{"compound": "C9H8BrN3O", "space_group": "P-1", "method": "r2SCAN+rVV10", "average C Bader charge [e]": 0.12, "average H Bader charge [e]": 0.08, "average O Bader charge [e]": -1.19, "average N Bader charge [e]": -0.17, "average Br Bader charge [e]": -0.06}
{"compound": "hexagonal Y3FeIn3Ge2", "space_group": "P-62m", "method": "r2SCAN meta-GGA", "average Y Bader charge [e]": 1.59, "average Fe Bader charge [e]": -0.64, "average In Bader charge [e]": -0.31, "average Ge Bader charge [e]": -1.61}
{"compound": "LaAgZnAl", "space_group": "F-43m", "method": "r2SCAN meta-GGA", "average La Bader charge [e]": 1.33, "average Ag Bader charge [e]": -0.86, "average Zn Bader charge [e]": -0.55, "average Al Bader charge [e]": 0.08}
{"compound": "orthorhombic Mn3Ir", "space_group": "Pmmn", "method": "r2SCAN meta-GGA", "average Mn Bader charge [e]": 0.56, "average Ir Bader charge [e]": -1.67}